DFT results

compound; symmetry; case; theory; remark; result
GeSb3Se6; P1; In substituting for Sb (site 2 of 3), 1 in 9; rVV10; doubtful: the cells may differ in a second way, such as a distortion that only some of them made, so their differences needn't come from the stated change; "unit cell dimension a 7.055 Å; cell parameter along the b axis 7.295 Å; lattice parameter c 7.875 Å; average of the 3 shortest interatomic distances from the doping site 2.736 Å; relative change in mean atomic volume -4.236 %"
rhombohedral PtLa₂Ba; R3̄m; (112̄0) facet, 8.4 Å film; PBEsol; -; work function φ 2.77 eV
Ta2NbIr; P42/mmc; -; HISS; -; electronic DOS in a window of about ±0.4 eV centered on the Fermi energy 0.362 states/eV per atom
CaMg3Zn8; Cm; neutral Zn vacancy (site 3 of 4), 36-atom cell; HSE06; -; electronic DOS in a window of about ±0.4 eV centered on the Fermi energy 0.261 states/eV per atom
triclinic Ru₂La₅; P1̄; Ir-on-Ru substitution (Ir_Ru), 1 in 8; PBEsol; -; ΔE_sub -0.98 eV
monoclinic Nb₂Ti₂Ge₇Si; C2; neutral Nb monovacancy (V_Nb) (next to 8 Ge and 2 Si), 24-atom cell; vdW-DF3-opt1; -; electronic DOS in a window of about ±0.4 eV centered on the Fermi energy 0.394 states/eV per atom
Cs2AgNbS4; P-1; Pb substituting for Ag, 1 in 4; DD-PBE0; doubtful; calculated largest energy gap near the Fermi level 1.980 eV
cubic Ru₄Mn₄Ti₄ZrHf₃; P4̄3m; -; MACE-MPA-0 (machine-learned potential); -; bulk modulus K 167 GPa